[r2SCAN] hexagonal WBe2C2 (P63/mmc): cell volume per atom = 8.1 Å³/atom